Computed values

cubic Mn2TiGa (Fm-3m, No. 225) by r2SCAN → Ga 4p orbital occupancy per atom 2.9, occupied Ga 4p band center relative to the Fermi level -3.10 eV
tetragonal NbPd2 (I4/mmm, No. 139) by r2SCAN → heat of formation -0.39 eV/atom
hexagonal Ba3AcIr2O9 (P63/mmc, No. 194) by r2SCAN → calculated bandgap energy 0.00 eV
monoclinic BaPtAuBi2 (P21/m, No. 11) by r2SCAN+rVV10 → heat of formation -0.66 eV/atom
cubic AgMnCr4S8 (F-43m, No. 216) by r2SCAN → ε2 at 0.5 eV excluding the intraband (Drude) term 16, ε2 at 0.75 eV excluding the intraband (Drude) term 4.3, ε2 at 1 eV excluding the intraband (Drude) term 1.8, ε2 at 1.25 eV excluding the intraband (Drude) term 2.8, ε2 at 1.5 eV excluding the intraband (Drude) term 2.1, ε2 at 2 eV excluding the intraband (Drude) term 5.3
triclinic C20H14ClFeNO2 (P-1, No. 2) by r2SCAN+rVV10 → average N Bader charge -1.31 e, average H Bader charge 0.09 e, average Fe Bader charge 0.84 e, average C Bader charge 0.09 e, average O Bader charge -1.20 e, average Cl Bader charge -0.27 e
rhombohedral NaLa2PaO6 (R3, No. 146) by r2SCAN → average volume per atom 16.4 Å³ per atom
orthorhombic ZrSnSe3S (Pmn21, No. 31) by r2SCAN → electronic band gap at the r2SCAN level without SOC 0.14 eV
KMn(HSO4)(SO4)·2H2O (P1) by r2SCAN+U → distance to the convex hull 3 meV atom⁻¹, ρ_calc 2.50 g cm⁻³
HfZr4N6 (Cmcm) by r2SCAN → wavelength at the reflectance minimum 560 nm, reflectance R(λ_dip) 15 %
trigonal BiInRuO6 (P-31c, No. 163) by r2SCAN → In quadrupolar coupling constant CQ (absolute value) 109 MHz, position of the highest-frequency peak in the indium NQR spectrum 18.1 MHz, main component Vzz of the EFG tensor at Ru 0.41 ×10²¹ V/m², EFG asymmetry parameter η at the Ru site 0.00, Ru quadrupolar coupling constant CQ (absolute value) 4.53 MHz, position of the highest-frequency peak in the ruthenium NQR spectrum 1.36 MHz
monoclinic Tl3AcPu2Se6 (C2/m, No. 12) by r2SCAN+rVV10 → main component Vzz of the EFG tensor at Ac 12.9 ×10²¹ V/m², EFG asymmetry parameter η at the Ac site 0.22
tetragonal Dy2Fe3Si5 (P4/mnc, No. 128) by r2SCAN → Dy 5d orbital occupancy per atom 2.5, occupied Dy 5d band center relative to the Fermi level -3.15 eV, Fe 3d orbital occupancy per atom 7.1, occupied Fe 3d band center relative to the Fermi level -1.92 eV, Si 3p orbital occupancy per atom 2.8, occupied Si 3p band center relative to the Fermi level -4.02 eV
triclinic NaAcP2S6 (P-1, No. 2) by r2SCAN → me* at 14° from [01−1] 0.70 mₑ, me* at 20° from [1−10] 1.4 mₑ, me* at 15° from [111] 1.6 mₑ
hexagonal HfPdCuAl (P-6m2, No. 187) by r2SCAN → Al 3p orbital occupancy per atom 2.5, occupied Al 3p band center relative to the Fermi level -3.05 eV
orthorhombic Sr3Ag4In4 (Immm, No. 71) by r2SCAN → strontium 4d density of states at the Fermi energy per eV per strontium atom 0.50, silver 4d density of states at the Fermi energy per eV per silver atom 0.040, indium 5s density of states at the Fermi energy per eV per indium atom 0.064, indium 5p density of states at the Fermi energy per eV per indium atom 0.45